Computed values

formula	system	functional	remark	result
bare anatase TiO2(101)	ordered monolayer of the alcohol C8H18O (R-OH → RO* + H*, R = octyl, H* on a surface anion)	r2SCAN+rVV10 on rev-vdW-DF2 geometries	this kind of calculation missed its lab check; at one density or more, protons moved, so the layer isn't quite the equation's product	packing density with the lowest energy per molecule among 2.58, 3.45 and 5.17 5.17 molecules/nm²
bare (110)-oriented molybdenum surface	ordered monolayer of the amine C12H27N (R-NH2 → RNH2*, R = dodecyl)	BEEF-vdW on rev-vdW-DF2 geometries	this kind of calculation missed its lab check	packing density with the lowest energy per molecule among 3.58, 4.09 and 4.77 3.58 molecules/nm²
pristine m-HfO2(001)	ordered monolayer of the amine C4H11N (R-NH2 → RNH2*, R = butyl)	r2SCAN+rVV10 on rev-vdW-DF2 geometries	this kind of calculation missed its lab check; at one density or more, includes a rearrangement of the surface	packing density with the lower energy per molecule (2.53 vs. 3.79) 2.53 molecules/nm²
bare (100)-oriented copper surface	ordered monolayer of the carboxylic acid C19H38O2 (R-COOH → RCOO* + ½ H2, R = octadecyl)	optB88-vdW on rev-vdW-DF2 geometries	this kind of calculation missed its lab check	packing density with the lowest energy per molecule among 3.94, 4.51 and 5.26 5.26 molecules/nm²
bare W(110)	ordered monolayer of the phosphonic acid C8H19O3P (R-PO(OH)2 → RPO3H* + ½ H2, R = octyl)	r2SCAN+rVV10 on rev-vdW-DF2 geometries	this kind of calculation missed its lab check	packing density with the lowest energy per molecule among 3.54, 4.04 and 4.72 4.72 molecules/nm²
bare Co(0001)	ordered monolayer of the thiol C11H24S (R-SH → RS* + ½ H2, R = undecyl)	rev-vdW-DF2	this kind of calculation missed its lab check	packing density with the lowest energy per molecule among 3.81, 4.76 and 5.44 5.44 molecules/nm²
bare Cu2O(111)	ordered monolayer of the sulfonic acid C10H5F17O3S (R-SO3H → RSO3* + H*, R = 1H,1H,2H,2H-perfluorodecyl, H* on a surface anion)	r2SCAN+rVV10 on rev-vdW-DF2 geometries	this kind of calculation missed its lab check; a non-stoichiometric surface may be more stable; at one density or more, includes a rearrangement of the surface	packing density with the lowest energy per molecule among 1.61, 2.15 and 3.23 3.23 molecules/nm²
uncoated TiN(100) substrate	ordered monolayer of the phosphonic acid C2H7O3P (R-PO(OH)2 → RPO3H* + ½ H2, R = ethyl)	BEEF-vdW on rev-vdW-DF2 geometries	this kind of calculation missed its lab check	packing density with the lowest energy per molecule among 3.2, 3.74 and 4.48 3.20 molecules/nm²
Al2O3(0001) (α phase, clean surface)	ordered monolayer of the amine C10H6F17N (R-NH2 → RNH2*, R = 1H,1H,2H,2H-perfluorodecyl)	rev-vdW-DF2	this kind of calculation missed its lab check	packing density with the lowest energy per molecule among 2.04, 2.56 and 3.41 2.04 molecules/nm²
pristine m-WO3(001)	ordered monolayer of the phosphonic acid C2H7O3P (R-PO(OH)2 → RPO3H* + H*, R = ethyl, H* on a surface anion)	BEEF-vdW on rev-vdW-DF2 geometries	this kind of calculation missed its lab check; at one density or more, protons moved, so the layer isn't quite the equation's product	packing density with the lower energy per molecule (1.84 vs. 3.69) 1.84 molecules/nm²